Simulation summary

Crystal & System & Functional & Remark & Result \\
\hline
pristine Ir(111) & O atom (in CO; bonded to C) of the adsorbed product of the step W(CO)6 → W(CO)5* + CO*, θ = 0.98 nm⁻² & r2SCAN on r2SCAN+rVV10 geometries & the product may have lower forms & Bader charge on O in the ground state -1.11 e; Bader charge on O in the core-hole state, including the charge of the hole -0.69 e; adsorbate's uptake of Bader electrons in response to core ionisation (overstates the charge transfer) 0.98 \\
hydroxylated anatase TiO2(001), with 4.7 terminal OH per nm² & surface O atom (bonded to Ti, and to Ti of the adsorbate; accepting an H bond from O; 0.1 Å above the adsorbate-free surface's top heavy atom) beside the adsorbed product of the step O-H* + Ti(NEtMe)4 → O-Ti(NEtMe)3* + HNEtMe, coverage 0.78 per nm² & r2SCAN on r2SCAN+rVV10 geometries & the real surface's full reconstruction is left out; the product may have lower forms & Bader charge on O in the ground state -1.17 e; Bader charge on O in the core-hole state, including the charge of the hole -0.74 e \\